First-principles data

orthorhombic SnGeSi₂O₈ [Immm], [100] axis strained uniaxially by -1% by DFT-PBEsol => volume 9 Å³ per atom